Computed values

According to optB88-vdW//rev-vdW-DF2, the reaction Mo((CH3)3CNH)(NH2)* → Mo((CH3)3CN)(NH2)* + H* on Mo/N-terminated β-Mo2N(001) (remark: the same calculation in rev-vdW-DF2 missed its lab check; the program warned about an electronic state; the barrier may be too low, as DFT didn't follow the whole path) has an activation barrier relative to the adsorbed reactant of 1.02 eV.
According to transition-state theory on r²SCAN+rVV10, one Ar atom in glassy AlN (at the migration bottleneck of one model cell, inside a ring containing 5 Al and 5 N, centre 1.34 Å from the nearest atom of the guest-free glass, minimum guest–host distance 2.21 Å (Ar–Al)) (remark: not checked against measurements; a learned potential made the glass; bonds of the glass change; a lower path may be missing; uncertain by an order of magnitude or more; a real film may be far more permeable) has a log10 P at 25 °C for that cell (dilute-gas permeability P in mol/(m·s·Pa)) of -139.5, a log10 P at 200 °C for that cell (dilute-gas permeability P in mol/(m·s·Pa)) of -93.2 and a log10 P at 400 °C for that cell (dilute-gas permeability P in mol/(m·s·Pa)) of -69.8.
According to PBEsol ΔSCF on r²SCAN+rVV10 geometries, a surface Ru atom (bonded to H and 9 Ru; level with the adsorbate-free surface's top heavy atom; one of 2 alike) beside reacted SiH2(NHtBu)2 (split into C8H21N2Si (on Ru) and H (on Ru)) on clean Ru(0001) surface (surface coverage 0.63 nm⁻²) (remark: its lab check passed, but had no case like this; other products may be lower) has a binding energy of the Ru 3d5/2 photoemission line (zero at the Fermi level, calibrated using one measured line) of 279.68 eV and a ΔBE(Ru 3d5/2) vs. the substrate peak of -0.31 eV.
According to PBE0-D3(BJ)/SMD//B3LYP-D4 with 12 explicit outer waters, the aqueous half-reaction [MoF(OH)4(H2O)]⁻ + H⁺ + e⁻ ⇌ [MoF(OH)3(H2O)2]⁻ (remark: the method's mean absolute error on like measurements is 0.19 V) has a standard electrode potential vs SHE of -0.04 V.
According to optB88-vdW//r²SCAN+rVV10, the reaction GaMe3 → GaMe2* + Me* (GaMe3 = trimethylgallium) at a full inhibitor layer of aniline (bound by aniline → C6H6N* + ½ H2; 2.6 per nm²) on clean Mo(110) surface (cell footprint 1.54 nm²) (remark: not checked against measurements; its electronic state is in doubt; the inhibitors move aside, over an unknown barrier) has a ΔE, separated reactants → adsorbed products of 0.30 eV.
According to r²SCAN + transition-state theory with a kT/h prefactor, a C dangling bond (backed by three Si, a C adatom on the hollow site) near the interface of SiO2 on the polar faces of 4H-SiC (model 4) (0.5 Å into the amorphous SiO2 from interface 1, the Si face, (0001), of 4H-SiC against SiO2, total charge 0, reaction: C• + H2 → C-H + H) (remark: one path at one site in one model; the released atom ends up bonded, not free; the same calculation in HSE06 missed its lab check) has a decadic logarithm of the forward rate constant in 1/s, corrected for zero-point energy, at 125 °C of 8.5, a decadic logarithm of the forward rate constant in 1/s, corrected for zero-point energy, at 400 °C of 10.5, a common logarithm of the zero-point-corrected back-reaction rate in s⁻¹ at 125 °C of -17.7 and a common logarithm of the zero-point-corrected back-reaction rate in s⁻¹ at 400 °C of -4.9.
According to DFT (r2SCAN), Cu substituting for Si at the Σ13 (510)[001] symmetric tilt grain boundary in diamond-cubic Si (substituting for Si 0.9 Å from the boundary plane, charge 0, one solute atom per 1.51 nm²) (remark: not checked against measurements) has a segregation energy relative to a substitutional site in bulk Si (negative = favorable segregation) of -0.79 eV.
According to hybrid DFT (HSE06), w-Al₀.₆₇Sc₀.₃₃N with 18.8% Ge and 6.25% compensating vacancies on the cation sublattice (σ = 0, single SQS configuration, Al₂₀Sc₁₆Ge₉N₄₈) has a static dielectric constant perpendicular to c at fixed strain of 9.85 and an ε∥(0) for E ∥ c at fixed strain of 15.40.
According to ωB97M-V//ωB97X-D3(BJ), the gas-phase dissociation LaCl2(NHMe)⁻ → LaCl2⁻ + NHMe (remark: not checked against measurements) has a dissociation energy (T = 0 K) of 3.53 eV.
At the r²SCAN+rVV10//rev-vdW-DF2 level, the reaction Ir(MeCp)(chd)(g) + 6 N2H4(g) → Ir(s) + 12 HCN(g) + 27/2 H2(g) (chd: 1,3-cyclohexadiene) (remark: this method missed its lab check, putting depositions too far uphill) shows a reaction energy from total electronic energies of 15.53 eV, a Gibbs reaction energy at 200 °C, all gases at 1 bar each of -0.73 eV, a Gibbs reaction energy at 300 °C, all gases at 1 bar each of -3.35 eV and a Gibbs reaction energy at 400 °C, all gases at 1 bar each of -6.00 eV.
According to ωB97M-V without VV10//ωB97X-D3(BJ), gaseous Ti(OMe) (name: methoxotitanium) (remark: a ground state's spin is unsure) has a net dipole moment of 0.80 D.
At the DFT (r2SCAN) level, a Si dangling bond bonded to two O atoms and one Si atom near the interface between SiO₂ and Si(110) (1.4 Å into the amorphous SiO2 from interface 1, total charge -1, reaction: Si-H + H in a bond of the channel → bare Si + H2) (remark: one path at one site in one model; the bonds that change differ from those named; the products have a lower arrangement; the same calculation in HSE06 missed its lab check) shows a reverse reaction barrier of 0.52 eV and an energy of the final state relative to the initial state of 1.17 eV.